{"compound": "ordered Sn₃Te₀.₅Se₀.₅", "space_group": "#25", "system": "+1.6% (010) biaxial strain", "method": "DFT-PBEsol", "mean in-plane stress σ∥ (positive = tensile) [GPa]": 1.895}
{"compound": "CdHgMg₂Te₄", "space_group": "#156", "method": "DFT-HSE06", "elastic stiffness coefficient c33 [GPa]": 65.41, "elastic stiffness coefficient c44 [GPa]": 11.80, "νH": 0.339, "longitudinal wave speed cL in a polycrystal [km/s]": 3.306, "vt (polycrystal) [km/s]": 1.634, "ΘD (elastic) [K]": 167.7}
{"compound": "Au₃Sn", "space_group": "#59", "method": "HISS", "V/N [A^3/atom]": 18.9}
{"compound": "CdGe₂MgRh₈Zn₄", "space_group": "#139", "method": "DFT (LDA)", "N(E) within ~0.4 eV of EF [states/eV per atom]": 0.360}
{"compound": "As₂Se₃Sn₃Te₃", "space_group": "#12", "system": "using the Sn₃Sb₂Se₃Te₃ cell parameters", "method": "DFT-r2SCAN", "mean nearest-neighbour distance [Å]": 2.789, "⟨dNN⟩ (As site, 6-fold coordination) [Å]": 2.974}
{"compound": "TlHBr2", "space_group": "I4/mcm", "method": "MACE-MPA-0 (machine-learned potential)", "K0 [GPa]": 15}
{"compound": "Sc4AsSe3", "space_group": "Cmmm", "system": "-1.5% uniaxial strain along [010]", "method": "WC", "N(E) within ~0.2 eV of EF [states/eV per atom]": 0.500}
{"compound": "CSi₄Sn", "space_group": "#156", "system": "-2% (0001) biaxial strain", "method": "rev-vdW-DF2", "V/N [A^3/atom]": 17.6}
{"compound": "C₁₀H₂Cl₂O₂S₂", "space_group": "#14", "method": "N12-SX", "calculated min. direct gap [eV]": 1.525}
{"compound": "Mg2Al2ZnS6", "space_group": "C2/m", "method": "PET-OMat-S (machine-learned potential)", "remark": "without LO-TO splitting", "maximum zone-center phonon frequency (no LO-TO splitting) [cm⁻¹]": 394}
{"compound": "AlAu₂Ca", "space_group": "#194", "system": "using the CaCu₂Al cell parameters", "method": "PBEsol+D3(BJ)", "calculated band gap [eV]": 0.00}
{"compound": "AsCu₂Ga₄PSe₄", "space_group": "#21", "system": "using the Cu₂Al₄AsPSe₄ cell parameters", "method": "DFT-HSE06", "calculated band gap [eV]": 1.12}